First-principles data

glassy InGaZnO4, In atom (neighbours O at 2.04, 2.14, 2.19 and 2.19 Å; nearest metal Zn at 3.13 Å; 1.96 Å from the defect) with the most spin in its sphere at an O vacancy (charge +1; the missing O was bonded to 3 In and 1 Zn; nearest metals Zn at 1.8 Å, In at 2.0 Å, In at 2.3 Å, In at 2.5 Å and Ga at 3.6 Å) by HSE06 on r2SCAN geometries (remark: a learned potential made the glass; this form is never the stable one in HSE06) → net s spin on the atom (in its PAW sphere) 0.042 electrons, net p spin on the atom (in its PAW sphere) 0.039 electrons, net d spin on the atom (in its PAW sphere) 0.013 electrons